Calculated properties

Calculations on Nb2Ag2SeS5 in Cm (at 3 GPa) with DFT-PBEsol (remark: doubtful: the average over energy may be far from the value at the Fermi level itself, and can even change the other way) yield an electronic DOS in a window of about ±0.2 eV centered on the Fermi energy of 0.452 states/eV per atom.